Within r2SCAN meta-GGA, ScZrIrCu in F-43m is found to have an interband contribution to ε_2 at 0.5 eV of 57, an interband contribution to ε_2 at 0.75 eV of 47, an interband contribution to ε_2 at 1 eV of 38, an interband contribution to ε_2 at 1.25 eV of 23, an interband contribution to ε_2 at 1.5 eV of 16 and an interband contribution to ε_2 at 2 eV of 11.
TaRuRhPd in Pmmm was studied in r2SCAN meta-GGA, where its tantalum 5d occupation number per atom equals 3.7, its band center ε_5d − E_F of occupied Ta states equals -3.22 eV, its ruthenium 4d occupation number per atom equals 7.3, its band center ε_4d − E_F of occupied Ru states equals -2.53 eV, its rhodium 4d occupation number per atom equals 8.2 and its band center ε_4d − E_F of occupied Rh states equals -3.03 eV.